Computed values

Formula & System & Method & Remark & Initial state (IS) energy with the noninteracting neutral passivated defect and NH$_{3}$ gas molecule as the reference [eV] & Saddle-point energy measured from the neutral passivated site and a gas-phase NH$_{3}$ molecule at infinite separation [eV] & ΔE of the final state (reference: passivated site alone at q = 0 and free NH$_{3}$) [eV] \\
\hline
Si dangling bond bonded to three C atoms near the interface between nitrided SiO$_{2}$ and the polar faces of 4H-SiC & 0.7 Å into the 4H-SiC from interface 1, the Si face, (0001), of 4H-SiC against nitrided SiO2, total charge 0, reaction: Si-H + NH3 → Si-NH2 + H2 & DFT-r2SCAN & one path at one site in one model; an end point may not be fully relaxed; not checked against measurements & 0.90 & 1.45 & 1.25 \\